Calculations on AgMg$_{19}$Ge$_{20}$N$_{40}$ [P1, #1] with r²SCAN yield a heat of formation of -0.7 eV/atom.
Calculations on ZnGeO$_{3}$ ilmenite with r2SCANh yield a theoretical E$_{gap}$ of 4.3 eV.
With LDA, we obtain for the (20-23) surface of TlScHf2N2 [P63/mmc] an E$_{surf}$ of 1.9 J/m^2.
Calculations on CdSiP$_{2}$ [Pna2$_{1}$, #33] with derived from a search for surface states (r2SCAN) (remark: may differ on a face or cut of like energy) yield a bulk bandgap retention at the surface with a semilocal functional of 86 %.
Calculations on Cr$_{5}$IrTa$_{6}$O$_{24}$ [P2/m, #10] with r2SCAN+U yield a density of 8.11 g/cm^3 and an energy relative to the most stable decomposition products of 44 meV/atom.
With r²SCAN, we obtain for ScNiBN [P4/nmm] a magnetization M of 0.0 μB/atom.
Calculations on a (110)-oriented Ba$_{11}$Ca$_{6}$MgB$_{12}$N$_{24}$ surface [Cm, #8] with r2SCAN+rVV10 (remark: may be polar) yield an E$_{surf}$ of 1.2 J/m^2.
Calculations on CrSnF$_{7}$ [C222$_{1}$, #20] with r²SCAN yield a magnetization M of 0.0 μB/atom.
With r²SCAN, we obtain for the (101) surface of PbSm2ZrO7 [Imma] (remark: may be polar) an E$_{surf}$ of 1.1 J/m^2.
Calculations on the (11-22) surface of Sr3La2Pb3 [P63/mcm] with r²SCAN yield a workfunction of 3.1 eV.
With r2SCAN+rVV10, we obtain for a (100)-oriented rocksalt ScSb surface an E$_{surf}$ of 0.8 J/m^2.
Calculations on MnNb$_{35}$N$_{18}$ [Cm, #8] with PBEsol yield a magnetization M of 0.0 μB/atom.
With G0W0 with spin-orbit coupling, we obtain for Ge2TeI2 [R-3m] a theoretical E$_{gap}$ of 1.4 eV.
Calculations on PdCd$_{15}$Ge$_{8}$Si$_{8}$P$_{32}$ [P-4, #81] with r2SCANh yield a heat of formation of -0.2 eV/atom.
With r²SCAN, we obtain for KPtGa$_{6}$ [P4/nmm, #129] a volume per atom of 20 Å^3/atom.
Calculations on CsZnScSe$_{2}$S [Cmcm, #63] with r²SCAN yield a modulus of rigidity (G) of 21 GPa and an E of 52 GPa.